First-principles data

As measured, Ce3Si2S8Br (C2/c) has a band gap of 2.82 eV (monoclinic). With HSE, we obtain for Ce3Si2S8Br (space group C2/c) a calculated minimum direct band gap of 3.69 eV.
With r²SCAN, we obtain for Zr2CoRhAs2 (space group Pm) a calculated minimum direct band gap of 1.26 eV.
With HSE, we obtain for the barium manganese indium sulfide Ba2MnInS5 (space group Cmc21) a calculated minimum direct band gap of 1.10 eV.
With HSE, we obtain for KNa2SbSe4 (space group I-42m) a calculated minimum direct band gap of 2.41 eV, a calculated Eg^SOC of 2.37 eV and a calculated minimum direct band gap with spin-orbit coupling of 2.37 eV.
Calculations on VP4O12 (space group C2/c) with HSE yield a calculated minimum direct band gap of 2.79 eV.
Calculations on C12H4O2S5 (space group P-1) with HSE yield a calculated minimum direct band gap of 1.93 eV and a calculated Eg^SOC of 1.93 eV.
Calculations on the ytterbium oxide YbO2 (space group C2/m) with HSE yield a calculated minimum direct band gap of 4.52 eV.
With HSE, we obtain for NaLa2InSe4 (space group P2/m) a calculated minimum direct band gap of 1.58 eV and a calculated Eg^SOC of 1.14 eV.